First-principles data

HfO2 on (001) germanium, mean line of the regular Hf atoms inside the amorphous HfO2 in a stack by PBEsol on HSE06 geometries (remark: one small model of the interface; the frozen core made Hf's shifts 21% too large in test molecules) → RMS deviation of per-atom initial-state Hf 4f shifts from their mean 0.28 eV
HfO2 on (001) silicon, mean line of the regular Hf atoms inside the amorphous HfO2 in a stack by PBEsol on HSE06 geometries (remark: one small model of the interface; the frozen core made Hf's shifts 21% too large in test molecules) → RMS deviation of per-atom initial-state Hf 4f shifts from their mean 0.25 eV
orthorhombic HfO2(100) film on an amorphous SiO2 substrate, mean line of the regular Hf atoms inside the orthorhombic HfO2 in a stack by PBEsol on HSE06 geometries (remark: one small model of the interface; the frozen core made Hf's shifts 21% too large in test molecules) → RMS deviation of per-atom initial-state Hf 4f shifts from their mean 0.08 eV
HfO2/Ga-terminated GaAs(001), mean line of the regular Hf atoms inside the amorphous HfO2 in a stack by PBEsol on HSE06 geometries (remark: one small model of the interface; the frozen core made Hf's shifts 21% too large in test molecules) → RMS deviation of per-atom initial-state Hf 4f shifts from their mean 0.26 eV